| compound | space group | case | functional | result |
|---|---|---|---|---|
| L21 ScPd2In | - | - | DFT (r2SCAN) | lattice parameter a 6.533 Å |
| FrZnAs | P6_3/mmc | In atom occupying a Zn lattice site (In_Zn), site fraction 1/8 | DFT (r2SCAN) | lattice parameter a 4.307 Å; unit-cell parameter c 12.24 Å; average distance from the dopant site to its 3 nearest neighbors 2.613 Å; ΔV/V (per-atom volumes) 3.116 % |